Calculated properties

Within r2SCAN+D3(BJ)-ATM, ordered ZnS0.375Se0.625 in R3m is found to have a computed largest energy gap near the Fermi level of 1.934 eV and a computed gap between the highest occupied and lowest unoccupied levels of 1.934 eV. ordered Sn0.5Ge2.5C in Cm was studied in HSE06, where its density of states within about 0.4 eV of the Fermi energy equals 0.018 states/eV per atom.